First-principles data

Within r2SCAN+U, orthorhombic BaV$_{6}$O$_{11}$ (#63) is found to have a one-dimensional r.m.s. amplitude of vibration of barium atoms at 298 K of 0.072 Å, a one-dimensional r.m.s. amplitude of vibration of vanadium atoms at 298 K of 0.066 Å and a one-dimensional r.m.s. amplitude of vibration of oxygen atoms at 298 K of 0.075 Å.
Within r2SCAN, KLaO2 (R-3m) is found to have a one-dimensional r.m.s. amplitude of vibration of potassium atoms at 298 K of 0.124 Å, a one-dimensional r.m.s. amplitude of vibration of lanthanum atoms at 298 K of 0.078 Å and a one-dimensional r.m.s. amplitude of vibration of oxygen atoms at 298 K of 0.096 Å.
rhombohedral MgMn$_{2}$(BO$_{3}$)$_{2}$ (#148) was studied in r2SCAN+U, where its one-dimensional r.m.s. amplitude of vibration of magnesium atoms at 298 K equals 0.075 Å, its one-dimensional r.m.s. amplitude of vibration of manganese atoms at 298 K equals 0.085 Å, its one-dimensional r.m.s. amplitude of vibration of boron atoms at 298 K equals 0.074 Å and its one-dimensional r.m.s. amplitude of vibration of oxygen atoms at 298 K equals 0.084 Å.
orthorhombic Ca$_{2}$NbO$_{3}$N (#36) was studied in r2SCAN, where its one-dimensional r.m.s. amplitude of vibration of calcium atoms at 298 K equals 0.081 Å, its one-dimensional r.m.s. amplitude of vibration of niobium atoms at 298 K equals 0.062 Å, its one-dimensional r.m.s. amplitude of vibration of oxygen atoms at 298 K equals 0.084 Å and its one-dimensional r.m.s. amplitude of vibration of nitrogen atoms at 298 K equals 0.084 Å.
SrMn7O12 (Im-3) was studied in r2SCAN+U, where its one-dimensional r.m.s. amplitude of vibration of strontium atoms at 298 K equals 0.069 Å, its one-dimensional r.m.s. amplitude of vibration of manganese atoms at 298 K equals 0.071 Å and its one-dimensional r.m.s. amplitude of vibration of oxygen atoms at 298 K equals 0.080 Å.
Within r2SCAN+rVV10, hexagonal Ge$_{2}$Sb$_{2}$Te$_{5}$ is found to have a one-dimensional r.m.s. amplitude of vibration of germanium atoms at 298 K of 0.132 Å, a one-dimensional r.m.s. amplitude of vibration of antimony atoms at 298 K of 0.125 Å and a one-dimensional r.m.s. amplitude of vibration of tellurium atoms at 298 K of 0.114 Å.
Cu2BeGeTe4 (I-4) was studied in r2SCAN+rVV10, where its one-dimensional r.m.s. amplitude of vibration of copper atoms at 298 K equals 0.118 Å, its one-dimensional r.m.s. amplitude of vibration of beryllium atoms at 298 K equals 0.111 Å, its one-dimensional r.m.s. amplitude of vibration of germanium atoms at 298 K equals 0.095 Å and its one-dimensional r.m.s. amplitude of vibration of tellurium atoms at 298 K equals 0.096 Å.
monoclinic Na$_{3}$BiMg$_{2}$O$_{6}$ (#12) was studied in r2SCAN, where its one-dimensional r.m.s. amplitude of vibration of sodium atoms at 298 K equals 0.094 Å, its one-dimensional r.m.s. amplitude of vibration of bismuth atoms at 298 K equals 0.056 Å, its one-dimensional r.m.s. amplitude of vibration of magnesium atoms at 298 K equals 0.073 Å and its one-dimensional r.m.s. amplitude of vibration of oxygen atoms at 298 K equals 0.075 Å.
Within r2SCAN+rVV10, hexagonal CrMoSe$_{2}$S$_{2}$ (#187) is found to have a one-dimensional r.m.s. amplitude of vibration of chromium atoms at 298 K of 0.081 Å, a one-dimensional r.m.s. amplitude of vibration of molybdenum atoms at 298 K of 0.067 Å, a one-dimensional r.m.s. amplitude of vibration of selenium atoms at 298 K of 0.086 Å and a one-dimensional r.m.s. amplitude of vibration of sulfur atoms at 298 K of 0.078 Å.
Within r2SCAN, Ho3ScO6 (R-3) is found to have a one-dimensional r.m.s. amplitude of vibration of holmium atoms at 298 K of 0.061 Å, a one-dimensional r.m.s. amplitude of vibration of scandium atoms at 298 K of 0.064 Å and a one-dimensional r.m.s. amplitude of vibration of oxygen atoms at 298 K of 0.074 Å.
Within r2SCAN+U, trigonal LaCrTeO$_{6}$ (#163) is found to have a one-dimensional r.m.s. amplitude of vibration of lanthanum atoms at 298 K of 0.077 Å, a one-dimensional r.m.s. amplitude of vibration of chromium atoms at 298 K of 0.064 Å, a one-dimensional r.m.s. amplitude of vibration of tellurium atoms at 298 K of 0.059 Å and a one-dimensional r.m.s. amplitude of vibration of oxygen atoms at 298 K of 0.085 Å.
Within r2SCAN, CaB2C2 (I4/mcm) is found to have a one-dimensional r.m.s. amplitude of vibration of calcium atoms at 298 K of 0.073 Å, a one-dimensional r.m.s. amplitude of vibration of boron atoms at 298 K of 0.065 Å and a one-dimensional r.m.s. amplitude of vibration of carbon atoms at 298 K of 0.070 Å.
AgZn2GaSe4 (I-42m) was studied in r2SCAN, where its one-dimensional r.m.s. amplitude of vibration of silver atoms at 298 K equals 0.154 Å, its one-dimensional r.m.s. amplitude of vibration of zinc atoms at 298 K equals 0.121 Å, its one-dimensional r.m.s. amplitude of vibration of gallium atoms at 298 K equals 0.103 Å and its one-dimensional r.m.s. amplitude of vibration of selenium atoms at 298 K equals 0.105 Å.
trigonal Li$_{2}$BaMg(PO$_{4}$)$_{2}$ (#147) was studied in r2SCAN, where its one-dimensional r.m.s. amplitude of vibration of lithium atoms at 298 K equals 0.119 Å, its one-dimensional r.m.s. amplitude of vibration of barium atoms at 298 K equals 0.077 Å, its one-dimensional r.m.s. amplitude of vibration of magnesium atoms at 298 K equals 0.076 Å, its one-dimensional r.m.s. amplitude of vibration of phosphorus atoms at 298 K equals 0.063 Å and its one-dimensional r.m.s. amplitude of vibration of oxygen atoms at 298 K equals 0.083 Å.
triclinic BiNiO$_{3}$ (#2) was studied in r2SCAN+U, where its one-dimensional r.m.s. amplitude of vibration of bismuth atoms at 298 K equals 0.069 Å, its one-dimensional r.m.s. amplitude of vibration of nickel atoms at 298 K equals 0.070 Å and its one-dimensional r.m.s. amplitude of vibration of oxygen atoms at 298 K equals 0.080 Å.
Within r2SCAN, monoclinic YO(OH) is found to have a one-dimensional r.m.s. amplitude of vibration of yttrium atoms at 298 K of 0.066 Å, a one-dimensional r.m.s. amplitude of vibration of oxygen atoms at 298 K of 0.085 Å and a one-dimensional r.m.s. amplitude of vibration of hydrogen atoms at 298 K of 0.227 Å.